DFT results

a free-standing (111) film of 3 cation layers cut from polar orthorhombic (Pca21) HfO2, polar axis c, with 4 H2O taken up on each face per 45 Å² cell
functional: r2SCAN+rVV10
remark: not checked against measurements; includes the effect of the field from its faces' net charge
slab energy in excess of the bulk crystal and free H2O at 0 K, divided by the total area of both surfaces: -0.230 J/m²
excess energy over the bulk monoclinic (P21/c) polymorph and free H2O molecules at 0 K: -62.8 meV per cation

bare Cu(111) slab, Br atom (bonded to Al, and to 2 Cu of the surface) of intact adsorbed AlBr3, coverage 1.14 per nm²
functional: PBEsol ΔSCF on r2SCAN+rVV10 geometries
remark: its lab check passed, but had no case like this
binding energy of the Br 3d5/2 photoemission line (zero at the Fermi level, calibrated using one measured line): 69.01 eV

aqueous cleavage of the Si-O bond of Si(C3H7)(OH)2-OSiH3 (a cluster model of a low-k film or a silane's monolayer) by water, 3 further explicit waters, in pure water, associative path
functional: ωB97M-V/C-PCM//B3LYP-D4
remark: this method missed its lab check
ΔG‡ at 25 °C (maximum rise in G from the reactants or any prior minimum): 127.9 kJ/mol
log10 of the per-bond transition state theory rate in s⁻¹ at 25 °C in pure H2O: -9.6

gaseous InMeF(dmp)⁻, doublet, rearranged, anion of: (3-dimethylaminopropyl)fluoro(methyl)indium
functional: ωB97X-D3(BJ)
remark: the ion is at best metastable
In-C distance (min.): 2.213 Å
distance between the indium and fluorine atoms: 2.083 Å
distance between the indium and nitrogen atoms: 3.058 Å